Computed values

LDA run on Re5WNb2 (#44) finished: density of states within about 0.2 eV of the Fermi level = 0.854 states/eV per atom
r2SCAN run on corundum-type Ta2Mg4O9, (0001) in-plane biaxial strain of +1.5%, no out-of-plane cell relaxation finished: energy relative to the unstrained cell = 5.696 meV/atom, mean in-plane stress, positive in tension = 5.963 GPa
mBEEF run on CuPd2Co2 (#107) finished: computed band gap = 0.00 eV
r2SCAN run on TiSSe (#24) finished: hole mass (harmonic mean over directions) = 1.004 m_e
PBEsol run on SnCu4O5 (#87) finished: density of states within about 0.2 eV of the Fermi level = 0.514 states/eV per atom
PET-OMat-S (machine-learned potential) run on CoRuP2 (P21/m) finished: formation energy = -0.56 eV per atom
BEEF-vdW run on CuAg2Co (#123) finished: bulk modulus = 102 GPa
PBEsol run on Co3NbGe2 (#194) finished: reflectance at 589 nm = 55.11 %, refractive index at 589 nm = 4.105, extinction coefficient at 589 nm = 3.243, refractive index at 193 nm = 2.247, extinction coefficient at 193 nm = 2.274
r2SCAN run on BiBa3As4 (#71), uniaxial strain ∥ [001]: +2.25%, transverse dimensions constant finished: energy relative to the unstrained cell = 3.403 meV/atom, uniaxial stress, positive in tension = 1.444 GPa
PBEsol+SOC run on PtPdMo (#65) finished: computed band gap = 0.00 eV
r2SCAN run on Na3Sr3Sb2Bi (#189) finished: formation energy = -0.99 eV per atom
r2SCAN run on Ga3Ni12Co (#123) finished: computed band gap = 0.00 eV